DFT results

At the r²SCAN+rVV10 level, amorphous C46Si22H18N14 at 2.382 g/cm³ (remark: a learned potential made the glass) shows a pressure P of -0.4 GPa.
At the r²SCAN+rVV10 level, non-crystalline SiB (mass density 2.318 g cm⁻³) (remark: a learned potential made the glass) shows a pressure P of -2.9 GPa.
According to r²SCAN+rVV10, non-crystalline SiN (atomic ratio Si:N = 45:55, mass density 2.443 g cm⁻³) (remark: a learned potential made the glass) has a pressure P of -7.2 GPa.
According to r²SCAN+rVV10, non-crystalline Si₀.₁₉₈C₀.₇₄₄N₀.₀₅₈:H (14 at.% H, mass density 2.744 g cm⁻³) (remark: a learned potential made the glass; the glass is under strong stress) has a pressure P of 10.2 GPa.
According to r²SCAN+rVV10, non-crystalline Si:H (32 at.% H, mass density 1.885 g cm⁻³) (remark: a learned potential made the glass; the alloy has partly unmixed) has a pressure P of 0.7 GPa.
According to r²SCAN+rVV10, non-crystalline B₀.₈₈₂N₀.₁₁₈:H (24 at.% H, mass density 1.426 g cm⁻³) (remark: a learned potential made the glass) has a pressure P of -1.2 GPa.
According to r²SCAN+rVV10, non-crystalline Si:H (21 at.% H, mass density 2.302 g cm⁻³) (remark: a learned potential made the glass) has a pressure P of 4.9 GPa.
According to r²SCAN+rVV10, non-crystalline C:H (26 at.% H, mass density 1.792 g cm⁻³) (remark: a learned potential made the glass) has a pressure P of 0.2 GPa.
At the r²SCAN+rVV10 level, non-crystalline BC (atomic ratio B:C = 25:75, mass density 3.028 g cm⁻³) (remark: a learned potential made the glass; the glass is under strong stress) shows a pressure P of 15.7 GPa.
At the r²SCAN+rVV10 level, non-crystalline BN (atomic ratio B:N = 60:40, mass density 2.316 g cm⁻³) (remark: a learned potential made the glass) shows a pressure P of -0.7 GPa.
At the r²SCAN+rVV10 level, non-crystalline Si:H (12 at.% H, mass density 2.281 g cm⁻³) (remark: a learned potential made the glass) shows a pressure P of 2.6 GPa.
According to r²SCAN+rVV10, non-crystalline SiBC (atomic ratio Si:B:C = 19:17:64, mass density 2.982 g cm⁻³) (remark: a learned potential made the glass) has a pressure P of 9.9 GPa.
According to r²SCAN+rVV10, an amorphous solid of 100.0% C by atoms, at 2.8 g/cm³ (remark: a learned potential made the glass) has a pressure P of 3.1 GPa.
According to r²SCAN+rVV10, amorphous Si73C27 at 2.223 g/cm³ (remark: a learned potential made the glass) has a pressure P of -6.5 GPa.
At the r²SCAN+rVV10 level, amorphous C95H5 at 2.440 g/cm³ (remark: a learned potential made the glass) shows a pressure P of 4.9 GPa.
According to r²SCAN+rVV10, amorphous C90Si10 at 3.299 g/cm³ (remark: a learned potential made the glass; the glass is under strong stress) has a pressure P of 12.5 GPa.
At the r²SCAN+rVV10 level, non-crystalline Si:H (38 at.% H, mass density 1.868 g cm⁻³) (remark: a learned potential made the glass) shows a pressure P of 1.2 GPa.
At the r²SCAN+rVV10 level, non-crystalline Si₀.₇₂₂N₀.₂₇₈:H (10 at.% H, mass density 2.243 g cm⁻³) (remark: a learned potential made the glass) shows a pressure P of -3.1 GPa.
At the r²SCAN+rVV10 level, amorphous C52H37Si11 at 1.723 g/cm³ (remark: a learned potential made the glass) shows a pressure P of 1.6 GPa.